Calculated properties

When a neutral Al vacancy (13-fold site) in Al4PtIr3 (P4/mmm) (simulation box of 32 atoms) is calculated with DFT-PBEsol, the DOS near E_F (about ±0.4 eV) is 0.261 states/eV per atom.
We ran rVV10 on ordered Hf0.6Ti0.4Se2 (C2/m) and found that its DOS near E_F (about ±0.4 eV) is 0.267 states/eV per atom.
We ran DFT-r2SCAN on a neutral Ag vacancy in Zr2Pd2Ag2InAl (P-4m2) (32-atom cell) and found that its DOS near E_F (about ±0.4 eV) is 0.443 states/eV per atom.
When a Pb atom occupying an Ag lattice site (next to 8 Ag, 3 Mg and 1 Y) in Ag6YMg (C2/m) (dopant: Pb, 16.7%) is calculated with r2SCAN-L, the DOS near E_F (about ±0.4 eV) is 0.358 states/eV per atom.
We ran DFT-PBEsol on a neutral W vacancy (site 3 of 3) in ordered NbW1.5Mo0.5C3 (Pmm2) (simulation box of 48 atoms) and found that its DOS near E_F (about ±0.4 eV) is 0.440 states/eV per atom.
When Al7Ni5Rh2 (P2/m) is calculated with DFT-HSE06, the DOS near E_F (about ±0.4 eV) is 0.298 states/eV per atom.
When SnZr5Sb2 (C2/c) is calculated with r2SCAN+SOC, the DOS near E_F (about ±0.4 eV) is 0.723 states/eV per atom.
When Al8ReNb23 (I-4m2) is calculated with DFT-PBEsol, the DOS near E_F (about ±0.4 eV) is 1.190 states/eV per atom.
When neutral antisite Pd on the Rh sublattice (site 2 of 3) in PdRh3Y4 (P4/mmm) (simulation box of 32 atoms) is calculated with DFT-PBEsol, the DOS near E_F (about ±0.4 eV) is 0.527 states/eV per atom.
We ran r2SCAN+SOC on a Ti atom occupying a Zr lattice site (site 2 of 2) in WNb2Zr2C5 (Cm) (site fraction 1/6) and found that its DOS near E_F (about ±0.4 eV) is 0.305 states/eV per atom.
When an Ag atom occupying a Mo lattice site in D019 Ir3Mo (site fraction 1/6) is calculated with DFT-r2SCAN, the DOS near E_F (about ±0.4 eV) is 0.585 states/eV per atom.
When ordered Zr1.5Ti0.5WSi2 (Amm2) is calculated with DFT-PBEsol, the DOS near E_F (about ±0.4 eV) is 0.406 states/eV per atom, the G_H is 120.6 GPa, the E_Hill is 297.1 GPa, the highest phonon frequency at q = 0 for the cell used in the calculation is 478.3 cm⁻¹, the ΔH_mix relative to Ti2WSi2 (P4/mbm) and Zr2WSi2 (P4/mbm) is 18.76 meV atom⁻¹ and the VRH Poisson's ratio is 0.232.
We ran DFT-PBEsol on Al8Co7Ti (Fd-3m) (dopants far apart) and found that its DOS near E_F (about ±0.4 eV) is 0.636 states/eV per atom, its spin polarization near E_F is 24.24 %, its net magnetic moment of the simulation cell (spin only) is 4.033 Bohr magnetons, its largest atomic spin magnetic moment is 0.676 Bohr magnetons and its binding energy E_b of the defect pair (negative for attraction) is 0.450 eV.
When a Pb atom occupying a Ga lattice site in Ga2Rh3Ca (P6/mmm) (site fraction 1/12) is calculated with HISS, the DOS near E_F (about ±0.4 eV) is 0.336 states/eV per atom.
We ran r2SCAN+SOC on Al4RhRu3 (P4/mmm) (remark: doubtful) and found that its DOS near E_F (about ±0.4 eV) is 0.545 states/eV per atom.
When Y2Al (Pnma) is calculated with r2SCAN+rVV10, the DOS near E_F (about ±0.4 eV) is 0.847 states/eV per atom.